amorphous Si3N4 with 4.3 F and 4.3 NH per nm², reaction F* + Hf(OtBu)4 → OtBu* + HfF(OtBu)3 (Hf(OtBu)4 = tetrakis(tert-butoxo)hafnium), 1.16 nm² cell by r2SCAN+rVV10 (remark: this method missed its lab check on barriers; crowded by its periodic images; its edge-sharing tetrahedra may be unusually reactive; one patch of a glass that a learned potential made; the slab has a lower form) → activation barrier (from the adsorbed state) 1.22 eV, transition-state energy (relative to the separated reactants) -0.03 eV
methylated amorphous SiO2 (a model of SiOCH), with 2.8 Si-CH3 and 1.4 OH per nm², carrying the product of O-H* + Mo(PhEt)2 → O-Mo(PhEt)(PhEt·H)*, reaction Mo(PhEt)(PhEt·H)* + H2 → MoH(PhEt)(PhEt·H)* + H* (with that H on an atom that held the fragment), 1.45 nm² supercell by rev-vdW-DF2//r2SCAN+rVV10 (remark: not checked against measurements; a lower path may exist; one patch of a glass that a learned potential made; the precursor's own reaction is doubtful; the slab may have a lower form) → activation barrier (from the adsorbed state) 1.12 eV, transition-state energy (relative to the separated reactants) 1.04 eV
TiN(111) with a complete layer of O on the next layer's N sites and H on every third O, carrying the product of O-H* + MoO$_2$Br$_2$ → O-MoO$_2$Br* + HBr, reaction MoO2Br* + H2 → MoHOBr(OH)*, 0.93 nm² supercell by optB88-vdW//r2SCAN+rVV10 (remark: not checked against measurements; a higher saddle may lie on the way; other bonds change too; the reference surface relaxed to a lower form) → activation barrier (from the adsorbed state) 1.42 eV, transition-state energy (relative to the separated reactants) 1.33 eV
clean Ta(110) surface, reaction Ru(EtCp)2 → C14H17Ru* + H* (by C-H scission; Ru(EtCp)2 = bis(ethylcyclopentadienyl)ruthenium), 1.23 nm² supercell by RPBE//r2SCAN+rVV10 (remark: r2SCAN+rVV10 missed its lab check on barriers; the adsorbed molecule has a nearly broken bond) → activation barrier (from the adsorbed state) 0.93 eV
dimerized Si(100)-(2×1) surface saturated with one H atom per dimer atom, reaction C4H10O3P* + H2O → BuPO3H2 + OH* at a full inhibitor layer of butylphosphonic acid (bound by BuPO3H2 + H* → PC4H10O3* + H2; 5.1 per nm²), 1.18 nm² supercell by optB88-vdW//r2SCAN+rVV10 (remark: r2SCAN+rVV10 missed its lab check on layers' densities and losses) → activation barrier (from the adsorbed state) 0.98 eV, transition-state energy (relative to the separated reactants) 0.56 eV, reaction energy (from the separated reactants to the adsorbed products) -0.67 eV, reaction energy (from the separated reactants to the separated products) 0.78 eV, desorption energy of the gaseous product 1.45 eV
amorphous HfO$_2$ surface with an OH density of 6.7 nm⁻², reaction O-H* + Hf(NMe2)4 → O-Hf(NMe2)3* + HNMe2 (Hf(NMe2)4 = tetrakis(dimethylamido)hafnium) at a full inhibitor layer of pyrrole (bound by pyrrole + OH* → C4H4N* + H2O; 3.3 per nm²), less one molecule per cell,, 1.19 nm² supercell by HSE06-D3(BJ)//r2SCAN+rVV10 (remark: not checked against measurements; one patch of a glass that a learned potential made; the top may be a constrained point on the way into the layer) → activation barrier (from the adsorbed state) 0.36 eV
amorphous Al2O3 with 7.2 OH per nm², reaction O-H* + RuO4 → O-RuO3(OH)*, 1.11 nm² cell by rev-vdW-DF2//r2SCAN+rVV10 (remark: r2SCAN+rVV10 missed its lab check on barriers; includes a surface proton's move; one patch of a glass that a learned potential made; the slab has a lower form) → activation barrier (from the adsorbed state) 1.47 eV
dimerized Ge(100)-(2×1) surface saturated with one H atom per dimer atom, reaction Ge-H* + MoF6 → Ge-MoF5* + HF, 1.28 nm² supercell by optB88-vdW//r2SCAN+rVV10 (remark: r2SCAN+rVV10 missed its lab check on barriers; an electron probably moves on adsorption; the path was followed in a higher electronic state) → activation barrier (from the adsorbed state) 1.53 eV
clean Co(0001) surface, reaction [C4H9O3P]H* + MoCl5 → [C4H9O3P]MoCl4* + HCl at a full inhibitor layer of butylphosphonic acid (bound by BuPO3H2 → PC4H10O3* + ½ H2; 5.4 per nm²), 1.47 nm² supercell by optB88-vdW//r2SCAN+rVV10 (remark: not checked against measurements; from a constrained structure, not a true saddle; the adsorbed precursor is ionized, so this holds only at about one per cell) → activation barrier (from the adsorbed state) 5.28 eV
Si$_{0.5}$Ge$_{0.5}$(100)-2×1 surface with one hydrogen atom bonded to each end of every dimer, reaction Ge-H* + Si3H8 → Ge-SiH(SiH3)2* + H2, 1.22 nm² supercell by optB88-vdW//r2SCAN+rVV10 (remark: r2SCAN+rVV10 missed its lab check on barriers; one random arrangement of the alloy) → activation barrier (from the adsorbed state) 1.70 eV, transition-state energy (relative to the separated reactants) 1.10 eV
native cobalt oxide, modelled as wurtzite CoO(0001) with 5.7 bridging OH/nm², reaction O-H* + Mo(NtBu)2(NMe2)2 → O-Mo(NtBu)2(NMe2)* + HNMe2 (Mo(NtBu)2(NMe2)2 = bis(tert-butylimido)bis(dimethylamido)molybdenum), 1.40 nm² supercell by rev-vdW-DF2//r2SCAN+rVV10 (remark: r2SCAN+rVV10 missed its lab check on barriers; this method nearly closes the oxide's gap) → activation barrier (from the adsorbed state) 0.22 eV, transition-state energy (relative to the separated reactants) -1.20 eV
hydroxylated monoclinic ZrO$_2$ ($\bar{1}$11) surface, 4.5 bridging OH/nm², with the reaction product of O-H* + MoO$_2$Br$_2$ → O-MoO$_2$Br* + HBr, reaction MoO2Br* + H2 → (MoO2Br·H2)* (with its H-H bond parted), 1.33 nm² supercell by r2SCAN+rVV10 (remark: not checked against measurements) → activation barrier (from the adsorbed state) 1.72 eV, transition-state energy (relative to the separated reactants) 1.53 eV
amorphous TiO2 with 4.1 OH per nm², carrying the product of O-H* + Ru(chd)(CO)3 → O-Ru(CO)3(chd·H)*, reaction Ru(CO)3(chd·H)* + H2 → RuH(CO)3* + chd·H2, 1.46 nm² supercell by r2SCAN+rVV10 (remark: not checked against measurements; one patch of a glass that a learned potential made) → activation barrier (from the adsorbed state) 1.08 eV, transition-state energy (relative to the separated reactants) 0.94 eV, reaction energy (from the separated reactants to the adsorbed products) 0.17 eV, reaction energy (from the separated reactants to the separated products) 1.00 eV, reaction energy (from the separated reactants to the separated products, with the surface annealed) 0.27 eV, desorption energy of the gaseous product 0.83 eV
model Ru native oxide: disordered RuO$_2$ overlayer on Ru(0001), 3.8 OH per nm², reaction Ru(chd)(CO)3 → Ru(CO)3* + chd* (Ru(chd)(CO)3 = tricarbonyl(1,3-cyclohexadiene)ruthenium), 1.57 nm² supercell by rev-vdW-DF2//r2SCAN+rVV10 (remark: r2SCAN+rVV10 missed its lab check on barriers; a lower, reacted state exists; its electronic state is in doubt; one patch of a glass that a learned potential made; the saddle may be that of another motion) → activation barrier (from the adsorbed state) 1.65 eV
clean W(110) surface, reaction C6H5* + H2O → C6H6 + OH* at a full inhibitor layer of C6H6 (bound by C6H6 → C6H5* + ½ H2; 2.7 per nm²), 1.48 nm² supercell by r2SCAN+rVV10 (remark: this method missed its lab check on layers' densities and losses; includes a rearrangement of the surface) → activation barrier (from the adsorbed state) 0.10 eV
hydroxylated rutile SnO$_2$(110) (4.7 terminal and 4.7 bridging OH per nm²), reaction O-H* + HfCp(NMe2)3 → O-Hf(NMe2)3* + CpH (with further changes of bonds; HfCp(NMe2)3 = (cyclopentadienyl)tris(dimethylamido)hafnium), 1.29 nm² supercell by optB88-vdW//r2SCAN+rVV10 (remark: r2SCAN+rVV10 missed its lab check on barriers; a higher saddle may lie on the way; a lower path may exist; an electron probably moves on adsorption; sensitive to the slab's thickness) → activation barrier (from the adsorbed state) 0.99 eV
bare C54-TiSi2(001), reaction C4H9S* + H2 → BuSH + H* at a full inhibitor layer of butanethiol (bound by BuSH → C4H9S* + H*; 5.1 per nm²), 1.57 nm² cell by RPBE//r2SCAN+rVV10 (remark: r2SCAN+rVV10 missed its lab check on layers' densities and losses; a higher saddle may lie on the way; the slab has a lower form) → activation barrier (from the adsorbed state) 0.96 eV, transition-state energy (relative to the separated reactants) 0.97 eV
clean Mo(110) surface, reaction C8H17S* → C8H17* + S* at a full inhibitor layer of 1-octanethiol (bound by OctSH → C8H17S* + ½ H2; 5.9 per nm²), 1.54 nm² supercell by rev-vdW-DF2//r2SCAN+rVV10 (remark: r2SCAN+rVV10 missed its lab check on layers' densities and losses) → activation barrier 0.68 eV
amorphous MoO$_3$ with 4.1 OH/nm² (model of the native oxide on Mo), reaction C4H10O3P* + H2O → BuPO3H2 + OH* at a full inhibitor layer of butylphosphonic acid (bound by BuPO3H2 + OH* → PC4H10O3* + H2O; 3.4 per nm²), 1.46 nm² supercell by r2SCAN+rVV10 (remark: this method missed its lab check on layers' densities and losses; from a constrained structure, not a true saddle; one patch of a glass that a learned potential made) → activation barrier (from the adsorbed state) 1.33 eV, transition-state energy (relative to the separated reactants) 0.87 eV
bare Ru(0001), reaction Ru(acac)3 → Ru(acac)2* + acac* (Ru(acac)3 = tris(acetylacetonato)ruthenium), 1.57 nm² cell by optB88-vdW//r2SCAN+rVV10 (remark: r2SCAN+rVV10 missed its lab check on barriers; a higher saddle may lie on the way; crowded by its periodic images; the adsorbed molecule has a nearly broken bond) → activation barrier (from the adsorbed state) 1.01 eV